Simulation summary

r²SCAN+U gives layered lithium chromite (R-3m) a highest phonon frequency of 691 cm-1, a mean phonon frequency of 401 cm-1, a Debye temperature of the mean phonon frequency of 770 K, a widest phonon gap of 0 cm-1, a zero point energy of 74.6 meV/atom and an isochoric specific heat at 298 K of 0.801 J/(g K).

r²SCAN+rVV10 predicts that ordered Hg0.5Zn0.5Te (Cm) has a highest phonon frequency of 193 cm-1, a highest longitudinal phonon frequency at gamma of 193 cm-1, a mean phonon frequency of 105 cm-1, a Debye temperature of the mean phonon frequency of 202 K, a widest phonon gap of 15 cm-1 and a zero point energy of 19.6 meV/atom.